Simulation summary

1. Mg2ZnSiO5 in Cmme: DFT-PBE (remark: doubtful: the cell and its end members may not have kept one structure) energy of mixing ΔE_mix (reference states: Zn3SiO5 and Mg3SiO5, both in space group P4/nmm) 0.623 meV/atom